[PBEsol ΔSCF on r2SCAN+rVV10 geometries] clean Ru(0001), surface Ru atom (bonded to 9 Ru, and to N of the adsorbate; 0.1 Å above the adsorbate-free surface's top heavy atom) beside intact adsorbed Hf(NEtMe)4, adsorbed at a surface density of 0.63 × 10¹⁴ per cm² (remark: its lab check passed, but had no case like this): BE(Ru 3d5/2) relative to the Fermi edge with single-line experimental calibration = 279.80 eV, Ru 3d5/2 binding energy shift relative to the substrate peak = -0.20 eV